Simulation summary

| Crystal | Case | Method | Remark | Result |
|---|---|---|---|---|
| protolysis reaction In(CH₃)₃(g) + HN(CH₃)₂(g) → In(N(CH₃)₂)(CH₃)₂(g) + CH₄(g) | - | ωB97M-V//ωB97X-D3(BJ) | - | enthalpy of reaction at 298 K -45.5 kJ/mol; reaction Gibbs energy ΔrG at 100 °C and 1 bar -29.0 kJ/mol; reaction Gibbs energy ΔrG at 200 °C and 1 bar -24.6 kJ/mol; reaction Gibbs energy ΔrG at 300 °C and 1 bar -20.2 kJ/mol; reaction Gibbs energy ΔrG at 400 °C and 1 bar -15.7 kJ/mol |
| gas-phase formation of CH₃OSi(OCH₃)(PH₂)OCH₃ and CH₃OH from Si(OCH₃)₄ and PH₃ by protonolysis | - | PBE0-D3(BJ)//ωB97X-D3(BJ) | - | enthalpy of reaction at 298 K 91.9 kJ/mol |
| gas-phase abstraction MoH2(EtCp)2 + CH3 → MoH(EtCp)2 + CH4 | - | r²SCAN-D4//ωB97X-D3(BJ) | the same calculation in ωB97M-V missed its lab check on transition metals' reaction enthalpies | enthalpy of reaction at 298 K -140.5 kJ/mol |
| the gas-phase abstraction Cu(Me-amd) + O → Cu(CH3NC(CH3)NCH2) + OH | Me-amd: N,N'-dimethylacetamidinate | PBE0-D3(BJ)//ωB97X-D3(BJ) | the same calculation in ωB97M-V missed its lab check on transition metals' reaction enthalpies | enthalpy of reaction at 298 K -111.2 kJ/mol |
| gas-phase formation of Rh(CH₃S)F₅ and HF from RhF₆ and CH₃SH by protonolysis | - | ωB97M-V//ωB97X-D3(BJ) | this method missed its lab check on transition metals' reaction enthalpies; spin-contaminated; a ground state's spin is unsure; a species has a lower, rearranged form | enthalpy of reaction at 298 K -242.1 kJ/mol; reaction Gibbs energy ΔrG at 100 °C and 1 bar -242.3 kJ/mol; reaction Gibbs energy ΔrG at 200 °C and 1 bar -242.2 kJ/mol; reaction Gibbs energy ΔrG at 300 °C and 1 bar -242.2 kJ/mol; reaction Gibbs energy ΔrG at 400 °C and 1 bar -242.3 kJ/mol |
| gas-phase ligand-exchange reaction SiH₂ICH₂CH₃ + Zn(C₂H₅)₂ → SiH₂(CH₂CH₃)₂ + Zn(C₂H₅)I | - | PBE0-D3(BJ)//ωB97X-D3(BJ) | not checked against measurements | enthalpy of reaction at 298 K -97.3 kJ/mol |
| gas-phase formation of Sc(CH₃O)₂Cl and HCl from Sc(CH₃O)Cl₂ and CH₃OH by protonolysis | - | CCSD(T)//ωB97X-D3(BJ) | the same calculation in ωB97M-V missed its lab check on transition metals' reaction enthalpies | enthalpy of reaction at 298 K 26.0 kJ/mol |
| bimolecular gas-phase abstraction step SiCl₃ + Ti(CH₃)Cl₃ → SiCl₄ + Ti(CH₃)Cl₂ | - | CCSD(T)//ωB97X-D3(BJ) | the same calculation in ωB97M-V missed its lab check on transition metals' reaction enthalpies | enthalpy of reaction at 298 K -45.1 kJ/mol |